DFT results

| Crystal | Case | Theory | Remark | Result |
|---|---|---|---|---|
| aqueous oxidation of the Si-H bond of Si(SiH3)3-H (a cluster model of silicon) by H2O2 with H3O⁺ | one-step oxidation by 1 molar preassociated etchant with 3 added explicit waters | PBE0-D3(BJ)/SMD//B3LYP-D4 | this method missed its lab check | reactant-complex free energy at 25 °C, referenced to the free reactants 20.1 kJ mol⁻¹; G(TS) − G(separated reactants) at 25 °C for the step that forms Si–O and H–O, breaks Si–H and O–O and transfers 2 H 115.2 kJ mol⁻¹; ΔG(separated reactants → product complex) at 25 °C -385.0 kJ mol⁻¹ |
| amorphous In-Zn-O with In:Zn = 1:5 | O atom (bonded to 4 Zn; 2.76 Å from the defect) at an O vacancy holding one H (charge +1; as H on metal; the missing O was bonded to 1 In and 4 Zn; nearest metals Zn at 1.8 Å, Zn at 2.2 Å, In at 2.2 Å, Zn at 2.6 Å and Zn at 2.7 Å) | HSE06 on r2SCAN geometries | such values missed their lab check; a learned potential made the glass | ¹⁷O QCC (C_Q) 2.03 MHz |
| intermediate in the gas-phase exchange of ligands between Al(CH₃)₂Cl and AlI₃ to give Al(CH₃)₂I and AlClI₂ | S = 0, new bonds formed and old bonds not yet broken | ωB97X-D3(BJ) | - | entropy with respect to the infinitely separated reactants (298 K, 1 bar) -174.3 J/(mol K); net charge of the first reactant fragment from Hirshfeld population analysis 0.03 e |
| polar orthorhombic (Pca21) ZrO2 with Al on 12.5% of the cation sites and Nb on 12.5% of the cation sites | stress-free, one quasi-random Zr24Al4Nb4O64 cell | LDA | not checked against measurements; uncertain, as one strain is very soft | K_VRH 174 GPa; G_H 84 GPa |